Simulation summary

[r²SCAN] tetragonal Sn4GaCu3Sr2 [P-4m2]: volume = 22.7 Å³/atom